Computed values

## bare Cu(100), surface Cu atom (bonded to 8 Cu, and to Cl of the adsorbate; level with the adsorbate-free surface's top heavy atom; one of 8 alike) beside reacted Cl2 (split into 2 × Cl (on Cu)), coverage 0.99 per nm²
r2SCAN ΔSCF on r2SCAN+rVV10 geometries results
remark: other products may be lower
Cu 2p3/2 binding energy (referenced to the Fermi level, calibrated to one measured line): 932.54 eV
copper 2p3/2 core-electron binding energy shift (ΔCEBE) from the same level in the substrate: -0.26 eV
Cu 2p3/2 BE shift from the substrate line (initial-state part only): -0.58 eV
Cu 2p3/2 final-state shift vs. the substrate line: 0.32 eV